DFT results

With r²SCAN + Landauer transport, we obtain for the hcp Ru Σ7 (21-30)[0001] symmetric tilt GB with W at the boundary (substituting for Ru, 3.28 solute atoms per nm²) (remark: this method missed its lab check on pure metals' clean boundaries; may not be converged) an impurity-induced excess boundary resistance (resistance × area) of 0.121 fΩ m², a RA of 0.697 fΩ m², a mean electron reflection probability of 50.5 % and a Landauer conductance per unit area of 0.7248 ×10¹⁵ S/m². Calculations on Sn-decorated Σ3 (111)[1-10] STGB of BCC Mo (substituting for Mo, 2.91 solute atoms per nm²) with PBEsol + Landauer transport (remark: the same calculation in r2SCAN missed its lab check on pure metals' clean boundaries; may not be converged) yield an impurity-induced excess boundary resistance (resistance × area) of 0.177 fΩ m², a RA of 0.949 fΩ m², a mean electron reflection probability of 54.3 % and a Landauer conductance per unit area of 0.5722 ×10¹⁵ S/m². With PBEsol + Landauer transport, we obtain for O at the Σ17 (410)[001] symmetric tilt grain boundary in fcc Cu (interstitial, 3.79 solute atoms per nm²) (remark: the same calculation in r2SCAN missed its lab check on pure metals' clean boundaries; may not be converged) an impurity-induced excess boundary resistance (resistance × area) of 0.515 fΩ m², a RA of 0.643 fΩ m², a mean electron reflection probability of 42.3 % and a Landauer conductance per unit area of 0.6579 ×10¹⁵ S/m².